Compound & Case & Theory & Remark & Oxygen-17 quadrupolar coupling C_Q [MHz] \\
\hline
non-crystalline InGaZnO$_4$ formed by cooling at 3 kelvin per picosecond & O atom (bonded to 1 In, 2 Ga and 1 Zn; 2.88 Å from the defect) at an O vacancy holding two H (charge +2; as one H on metal and a hydroxyl; the missing O was bonded to 3 In and 1 Zn; nearest metals In at 2.1 Å, In at 2.1 Å, In at 2.6 Å, Zn at 2.7 Å and Ga at 3.2 Å) & HSE06 on r2SCAN geometries & such values missed their lab check; a learned potential made the glass & -2.05 \\